First-principles data

Q: What does PET-OMat-S (machine-learned potential) give for tetragonal ScHfZr2 (P4/mmm)?
A: The formation energy per atom is 0.05 eV/atom.

Task: estimate the MS1 result for Pd2Si (R-3m).
Answer: formation energy per atom -0.61 eV/atom
Measurements on Pd2Si (P-62m) find a formation enthalpy of -240 kJ/mol (298 K).